Simulation summary

a free-standing (110) film of 6 cation layers cut from tetragonal (P42/nmc) Hf0.5Zr0.5O2, indexed on a 3.6 × 3.6 × 5.2 Å cell, Hf and Zr in alternate planes, at -3% biaxial strain, bare; one-shot HSE06 on r2SCAN+rVV10 orbitals and geometries (remark: not checked against measurements; it may have no barrier to the lower form; only metastable; the k-mesh can miss a band edge); ionisation energy (mean of both faces): 8.63 eV; electron affinity (mean of both faces): 3.27 eV; theoretical band gap (counting any surface states): 5.36 eV
unsupported (111) nanosheet comprising 5 cationic layers of m-ZrO₂ (P21/c), after replacement of 2 O with 2 NH per 49 Å² on each of the two surfaces; r2SCAN+rVV10 (remark: the same calculation in HSE06 missed its lab check; sensitive to the arrangement of H; the k-mesh can miss a band edge); ionisation energy (from the bulk band edge, mean of both faces): 6.29 eV
a free-standing (010) film of 8 cation layers cut from antipolar orthorhombic (Pbca) HfO2, indexed on a 10.0 × 5.2 × 5.0 Å cell, bare; r2SCAN+rVV10 (remark: the same calculation in HSE06 missed its lab check; the k-mesh can miss a band edge); ionisation energy (from the bulk band edge, mean of both faces): 9.30 eV